Computed values

Crystal & Case & Method & Remark & Number of the slab's bonds left broken \\
\hline
adsorbate-free W(100) & one impact of a neutral 25 eV He atom, incident along the normal, on a line that passes 1.65 Å from W at the top and 1.80 Å from W at the top, slab at 0 K & r²SCAN molecular dynamics & not checked against measurements; one trajectory, not a mean & 0.00 \\